Computed values

Calculations on MoRh2Ir (#38) with DFT-r2SCAN yield a bare conduction-electron plasma energy E_p of 4.80 eV, a lowest bare plasma energy over all polarisations of 4.66 eV, an opaque-surface solar absorptance α_sol of 33 %, a daylight transmission at 10 nm thickness of 7 %, a width of the energy range where the principal components of Re ε differ in sign of 0.00 eV and a mean interband ε″ (800–2500 nm) of 53.
Calculations on Y2NiRh2 (#71) with DFT-r2SCAN yield a bare conduction-electron plasma energy E_p of 3.34 eV, a lowest bare plasma energy over all polarisations of 2.95 eV, an energy of the lowest-lying plasmon of 9.64 eV, an opaque-surface solar absorptance α_sol of 42 %, a daylight transmission at 10 nm thickness of 21 % and a width of the energy range where the principal components of Re ε differ in sign of 0.00 eV.
With DFT-r2SCAN, we obtain for HfGeSe (#129) a bare conduction-electron plasma energy E_p of 2.74 eV, a lowest bare plasma energy over all polarisations of 1.10 eV, an energy of the lowest-lying plasmon of 20.33 eV, an opaque-surface solar absorptance α_sol of 53 %, a daylight transmission at 10 nm thickness of 33 % and a width of the energy range where the principal components of Re ε differ in sign of 0.43 eV.
Calculations on ScW2Mo8 (#12) with DFT-r2SCAN yield a bare conduction-electron plasma energy E_p of 5.42 eV, a lowest bare plasma energy over all polarisations of 4.77 eV, an energy of the lowest-lying plasmon of 11.02 eV, a plasmonic quality factor −ε_1/ε_2 at 633 nm of 0.05, an opaque-surface solar absorptance α_sol of 34 % and a daylight transmission at 10 nm thickness of 14 %.
Calculations on La2ZnGa7 (#115) with DFT-r2SCAN yield a bare conduction-electron plasma energy E_p of 4.35 eV, a lowest bare plasma energy over all polarisations of 2.89 eV, an energy of the lowest-lying plasmon of 13.51 eV, a plasmonic quality factor −ε_1/ε_2 at 633 nm of 0.18, an opaque-surface solar absorptance α_sol of 35 % and a daylight transmission at 10 nm thickness of 16 %.
Calculations on V2CrNiIr2Al2 (#115) with DFT-r2SCAN yield a bare conduction-electron plasma energy E_p of 3.15 eV, a lowest bare plasma energy over all polarisations of 2.94 eV, an energy of the lowest-lying plasmon of 19.95 eV, an opaque-surface solar absorptance α_sol of 47 %, a daylight transmission at 10 nm thickness of 18 % and a width of the energy range where the principal components of Re ε differ in sign of 0.00 eV.
With DFT-r2SCAN, we obtain for AgZn3 (#59) a bare conduction-electron plasma energy E_p of 8.40 eV, a lowest bare plasma energy over all polarisations of 7.64 eV, an energy of the lowest-lying plasmon of 11.40 eV, a plasmonic quality factor −ε_1/ε_2 at 633 nm of 0.08, an opaque-surface solar absorptance α_sol of 25 % and a daylight transmission at 10 nm thickness of 14 %.
Calculations on Ta2W3 (#123) with DFT-r2SCAN yield a bare conduction-electron plasma energy E_p of 7.17 eV, a lowest bare plasma energy over all polarisations of 6.55 eV, a plasmonic quality factor −ε_1/ε_2 at 633 nm of 0.19, an opaque-surface solar absorptance α_sol of 36 %, a daylight transmission at 10 nm thickness of 24 % and a width of the energy range where the principal components of Re ε differ in sign of 0.00 eV.